First-principles data

Task: estimate the r2SCAN+rVV10 result for AlTe (space group R3̄m) (+0.75% (0001) biaxial strain).
Answer: E_strain 0.941 meV/atom and half-trace of the in-plane stress tensor (compression negative) 0.647 GPa